VSb3S6 (space group Cmcm) was studied in r²SCAN+rVV10, where its volume equals 26 Å³ per atom.
InScSr3Sb4 (space group Pmn2_1) was studied in r²SCAN, where its volume equals 35 Å³ per atom.
Within r²SCAN, TiGe5 (space group P21/m) is found to have a volume of 19 Å³ per atom.
Ag4(SeO3)Se (space group P213) (no spin) was studied in HSE, where its volume equals 18 Å³ per atom.
Within r²SCAN+rVV10, SnFeAs (space group Pmn2_1) is found to have a volume of 19 Å³ per atom.
Within r²SCAN+U, MnSrF6 (space group R-3) is found to have a volume of 15 Å³ per atom.
ScWCu2C (space group P4/nmm) was studied in r²SCAN, where its volume equals 13 Å³ per atom.
Mg2MnRuN4 (space group Cm) was studied in r²SCAN, where its volume equals 9 Å³ per atom.
TiGa3O6 (space group C2) was studied in r²SCAN+U, where its volume equals 10 Å³ per atom.
Within r²SCAN+rVV10, W2ZrO7 (space group P2_1) is found to have a volume of 12 Å³ per atom.
Within r²SCAN, ScMg3N3 (space group P1) is found to have a volume of 12 Å³ per atom.
GaGeO3 (space group P-31m) was studied in r²SCAN, where its volume equals 12 Å³ per atom.